DFT results

r2SCAN meta-GGA gives a MgCo₂S₄(110) slab (Fd-3m) (top layer S, then Co) an E_vac − EF of 5.92 eV. HSE06 hybrid DFT gives a substitutional O impurity at the P site (O_P) in BaCaMgAsP (Cmc2₁) a transition level ε(+1/0) measured from the VBM of 1.24 eV and a transition level ε(+1/0) measured down from the CBM of 0.08 eV. HSE06 hybrid DFT predicts that a defect pair of a substitutional Cd impurity at the In site and a substitutional Mg impurity at the In site (Cd_In–Mg_In) in zinc-blende InP has a net spin magnetic moment ms at defect charge -1 of 1 μB and a net spin magnetic moment ms at defect charge -2 of 0 μB. HSE06 hybrid DFT predicts that a BiMoO₄F(001) slab (C2/m) (top layer O, then Mo, from the bulk band edges) has an ionisation energy of 9.48 eV.